Calculated properties

Formula  Space group  Method  Computed energy band gap [eV]
AgAuCaO₂  No. 15  B1WC  2.39